First-principles data

diamond (Fd-3m) with Bi_C defects at a concentration of 2.8×10²¹ cm⁻³ (site fraction 1.56%), periodic dopants in the neutral charge state, lattice vectors of the r2SCAN-relaxed undoped host, spin-orbit effects omitted | r²SCAN (remark: not checked against measurements; its carriers are neither clearly free nor bound) | change in energy with doping of the lowest level arising from valence band edge splitting -1.316 eV | weight of the lowest split VBM level in the spectral function 19 % | energy shift upon doping of the second-lowest component of the split valence band maximum 0.307 eV | spectral weight w of the second-lowest-lying state split from the VB edge 75 %
2H-MoTe<sub>2</sub> (space group P63/mmc) with Hf replacing 4.17% of the Mo atoms (5.4×10²⁰ cm⁻³), bulk layered host, neutral dopants in periodic supercell geometry, lattice held at undoped r2SCAN+rVV10 values, site sym. mm2, w/o SOC | r2SCAN on r2SCAN+rVV10 geometries (remark: not checked against measurements; another form is close in energy, and other methods may prefer it; its carriers are neither clearly free nor bound; the valence band edge is ill-defined) | doping-induced shift of the lowest level of the split valence band edge (minority spin) -0.316 eV | spectral weight of the lowest-lying minority-spin level derived from the valence-band edge 15 % | change in energy with doping of the next-to-lowest level split from the top of the valence band, for minority spin 0.019 eV | spectral weight of the second-lowest minority-spin level derived from the valence-band edge 28 % | doping-induced shift of the third-lowest level in the VB-edge splitting, minority-spin channel 0.233 eV | share of the valence band edge spectral weight carried by its third-lowest sublevel, minority spin 48 %
diamond-structure Ge (Fd-3m) in which Zn replaces 0.781% of the atoms (N_Zn = 3.4×10²⁰ cm⁻³), periodically doped with neutral impurities, r2SCAN cell parameters from before doping, excluding SOC, CB edge read at the L point | TASK on r2SCAN geometries (remark: not checked against measurements) | change in energy with doping of the lowest level arising from valence band edge splitting -0.549 eV | weight of the lowest split VBM level in the spectral function 10 % | energy shift upon doping of the second-lowest component of the split valence band maximum 0.141 eV | spectral weight w of the second-lowest-lying state split from the VB edge 89 %
cubic SrTiO3 (Pm-3m) with F on 1.23% of the O sites (6.2×10²⁰ cm⁻³), periodic array of neutral dopants, at the undoped r2SCAN lattice, no spin-orbit coupling | r²SCAN (remark: not checked against measurements; forms that distort the whole host were lower) | change in energy with doping of the lowest level arising from valence band edge splitting -0.204 eV | weight of the lowest split VBM level in the spectral function 11 % | energy shift upon doping of the second-lowest component of the split valence band maximum -0.016 eV | spectral weight w of the second-lowest-lying state split from the VB edge 87 %
4H-SiC (P63mc) with Mn on 6.25% of the C sites (3.0×10²¹ cm⁻³), periodic array of neutral dopants, site beside 4 Si (hexagonal), at the undoped r2SCAN lattice, site symmetry m, no spin-orbit coupling | r²SCAN (remark: not checked against measurements; another form is close in energy, and other methods may prefer it) | doping-induced valence-band-edge shift ΔE<sub>v</sub> for the lowest split component (majority spin) -0.281 eV | spectral weight (SW) of the lowest-energy majority-spin level arising from VBM splitting 28 % | ΔE<sub>VBM</sub> (doped − undoped, 2nd-lowest sublevel, maj. spin) -0.187 eV | majority-spin spectral weight of the second-lowest level of the split valence band edge 37 % | energy shift on doping of the third-lowest valence-band-edge state, majority spin 0.475 eV | majority-spin spectral weight of the third-lowest split valence-band-edge level 9 %
β-Ga2O3 (C2/m) with Bi on 4.17% of the Ga sites (1.6×10²¹ cm⁻³), periodic array of neutral dopants, site beside 6 O, at the undoped r2SCAN lattice, site symmetry m, no spin-orbit coupling | TASK on r2SCAN geometries (remark: not checked against measurements) | change in energy with doping of the lowest level arising from valence band edge splitting -0.071 eV | weight of the lowest split VBM level in the spectral function 15 % | energy shift upon doping of the second-lowest component of the split valence band maximum 0.006 eV | spectral weight w of the second-lowest-lying state split from the VB edge 72 %
γ-InSe (R3m) with P on 2% of the Se sites (3.4×10²⁰ cm⁻³), bulk layered crystal, periodic array of neutral dopants, site beside 3 In (in its layer's lower half, along z), at the undoped r2SCAN+rVV10 lattice, site symmetry 3m, no spin-orbit coupling | r2SCAN on r2SCAN+rVV10 geometries (remark: not checked against measurements; another form is close in energy, and other methods may prefer it) | change in energy with doping of the lowest level arising from valence band edge splitting -0.511 eV | weight of the lowest split VBM level in the spectral function 8 % | energy shift upon doping of the second-lowest component of the split valence band maximum 0.090 eV | spectral weight w of the second-lowest-lying state split from the VB edge 92 %
F-43m BAs with [O_As] = 2.3×10²¹ cm⁻³ (6.25% of As sites), periodic dopants (q = 0, site sym. mm2), undoped r2SCAN cell, w/o SOC | LAK on r2SCAN geometries (remark: not checked against measurements; the valence band edge is ill-defined) | doping-induced valence-band-edge shift ΔE<sub>v</sub> for the lowest split component (majority spin) -0.402 eV | spectral weight (SW) of the lowest-energy majority-spin level arising from VBM splitting 27 % | ΔE<sub>VBM</sub> (doped − undoped, 2nd-lowest sublevel, maj. spin) -0.298 eV | majority-spin spectral weight of the second-lowest level of the split valence band edge 15 % | energy shift on doping of the third-lowest valence-band-edge state, majority spin 0.233 eV | majority-spin spectral weight of the third-lowest split valence-band-edge level 22 %
3C-SiC (F-43m) with Mg on 6.25% of the Si sites (3.0×10²¹ cm⁻³), periodic array of neutral dopants, at the undoped r2SCAN lattice, no spin-orbit coupling | r²SCAN (remark: not checked against measurements; its carriers are neither clearly free nor bound; the valence band edge is ill-defined) | doping-induced shift of the lowest level of the split valence band edge (minority spin) -0.378 eV | spectral weight of the lowest-lying minority-spin level derived from the valence-band edge 49 % | change in energy with doping of the next-to-lowest level split from the top of the valence band, for minority spin 0.696 eV | spectral weight of the second-lowest minority-spin level derived from the valence-band edge 47 %
MgZnO2 (Pmc21) with Zr on 12.5% of the Mg sites (2.6×10²¹ cm⁻³), ordered alloy, periodic array of neutral dopants, at the undoped r2SCAN lattice, site symmetry m, no spin-orbit coupling | HSE06 on r2SCAN geometries (remark: not checked against measurements; the host is distorted throughout the cell; another form is close in energy, and other methods may prefer it) | change in energy with doping of the lowest level arising from valence band edge splitting -0.449 eV | weight of the lowest split VBM level in the spectral function 32 % | energy shift upon doping of the second-lowest component of the split valence band maximum 0.018 eV | spectral weight w of the second-lowest-lying state split from the VB edge 41 %
crystalline Si<sub>3</sub>Ge (P-4m2) with 7.5×10²⁰ cm⁻³ of Cd impurities at 6.25% Ge-site occupancy, ordered-alloy model without spin-orbit coupling, periodic arrangement of neutral dopant atoms, undoped bulk r2SCAN cell dimensions | r²SCAN (remark: not checked against measurements; its carriers are neither clearly free nor bound; the valence band edge is ill-defined) | change in energy with doping of the lowest level arising from valence band edge splitting -0.595 eV | weight of the lowest split VBM level in the spectral function 25 % | energy shift upon doping of the second-lowest component of the split valence band maximum 0.331 eV | spectral weight w of the second-lowest-lying state split from the VB edge 73 %
3C-SiC (space group F-43m) doped with 3.0×10²¹ cm⁻³ Pb occupying 6.25% of the C sites, periodic dopants in the neutral charge state, lattice vectors of the r2SCAN-relaxed undoped host, spin-orbit effects omitted | r²SCAN (remark: not checked against measurements; the doped cell is a semimetal; the valence band edge is ill-defined) | change in energy with doping of the lowest level arising from valence band edge splitting -0.621 eV | weight of the lowest split VBM level in the spectral function 60 % | energy shift upon doping of the second-lowest component of the split valence band maximum 1.386 eV | spectral weight w of the second-lowest-lying state split from the VB edge 32 %
F-43m SiGe with [Cd_Ge] = 1.5×10²¹ cm⁻³ (6.25% of Ge sites), ordered-alloy model without spin-orbit coupling, periodic arrangement of neutral dopant atoms, undoped bulk r2SCAN cell dimensions | LAK on r2SCAN geometries (remark: not checked against measurements) | change in energy with doping of the lowest level arising from valence band edge splitting -0.726 eV | weight of the lowest split VBM level in the spectral function 26 % | energy shift upon doping of the second-lowest component of the split valence band maximum 0.540 eV | spectral weight w of the second-lowest-lying state split from the VB edge 71 %
3C-SiC (space group F-43m) doped with 3.0×10²¹ cm⁻³ S occupying 6.25% of the Si sites, ordered neutral dopants, r2SCAN lattice parameters of the pristine host, site symmetry 3m, spin-orbit coupling neglected | TASK on r2SCAN geometries (remark: not checked against measurements; another form is close in energy, and other methods may prefer it) | change in energy with doping of the lowest level arising from valence band edge splitting -0.141 eV | weight of the lowest split VBM level in the spectral function 62 % | energy shift upon doping of the second-lowest component of the split valence band maximum 0.076 eV | spectral weight w of the second-lowest-lying state split from the VB edge 20 % | doping shift of the third-lowest level of the split valence-band edge 0.861 eV | spectral weight of the third-lowest level of the split top of the valence band 9 %
Zn<sub>2</sub>SnO<sub>4</sub> (P<sub>4122</sub>):Mo_Sn 12.5%, 1.5×10²¹ cm⁻³, periodic dopants in the neutral charge state, lattice vectors of the r2SCAN-relaxed undoped host, spin-orbit effects omitted | r²SCAN (remark: not checked against measurements) | doping-induced valence-band-edge shift ΔE<sub>v</sub> for the lowest split component (majority spin) -0.131 eV | spectral weight (SW) of the lowest-energy majority-spin level arising from VBM splitting 15 % | ΔE<sub>VBM</sub> (doped − undoped, 2nd-lowest sublevel, maj. spin) 0.008 eV | majority-spin spectral weight of the second-lowest level of the split valence band edge 75 %
cubic BN (F-43m) with Cd at 1.56% of the B positions and a dopant density of 1.3 × 10²¹ /cm³, periodic dopants in the neutral charge state, lattice vectors of the r2SCAN-relaxed undoped host, spin-orbit effects omitted | HSE06 on r2SCAN geometries (remark: not checked against measurements; the valence band edge is ill-defined) | doping-induced valence-band-edge shift ΔE<sub>v</sub> for the lowest split component (majority spin) -0.253 eV | spectral weight (SW) of the lowest-energy majority-spin level arising from VBM splitting 64 % | ΔE<sub>VBM</sub> (doped − undoped, 2nd-lowest sublevel, maj. spin) 0.455 eV | majority-spin spectral weight of the second-lowest level of the split valence band edge 31 %